Simulation summary

Hg3GeO2F6 (P-3m1) by HSE06+D3 => volume 16 Å³ per atom